Calculated properties

PtSn<sub>2</sub>S<sub>3</sub>Se<sub>3</sub> [P3m1, trigonal], (0001) biaxial strain, ε<sub>∥</sub> = +1.6%, ε<sub>⊥</sub> = 0 / r2SCAN+D3(BJ) / calculated VBM–CBM gap 0.43 eV
Ta-Rh-Ga compound TaRh<sub>6</sub>Ga [P4/mmm, tetragonal] / PBEsol / density of electronic states g(E) within roughly 0.2 eV on either side of the Fermi level 0.738 states/eV per atom
Au<sub>3</sub>NbTe<sub>4</sub> (gold niobium telluride) [P-42m, tetragonal] / r²SCAN / heat of formation -0.13 eV atom⁻¹
Sc<sub>2</sub>InS (scandium indium sulfide) [R-3m, rhombohedral], under uniaxial strain of -1.5% in the [1-100] direction / HSE06 / calculated VBM–CBM gap 0.00 eV
W-Ta compound WTa [Cmm2, orthorhombic] / r²SCAN / mass density 17.95 g cm⁻³ / mean nearest-neighbour (NN) spacing 2.758 angstrom / cell parameter a 3.221 angstrom / b-axis lattice constant 4.618 angstrom / unit-cell edge length c 18.15 angstrom / mean distance between the tantalum site and the 8 closest atoms 2.810 angstrom
Fe-Pt-Pd compound Fe<sub>4</sub>Pt<sub>3</sub>Pd [Pmmm, orthorhombic] / HSE06 / calculated VBM–CBM gap 0.00 eV
RuFe2ZnC [P4/mmm], at 15 GPa / TM / average volume per atom 10.7 Å³ per atom
Sr2Pt4SnGeSi2 [P-4m2], at 4 GPa / optB88-vdW / density of electronic states g(E) within roughly 0.2 eV on either side of the Fermi level 0.416 states/eV per atom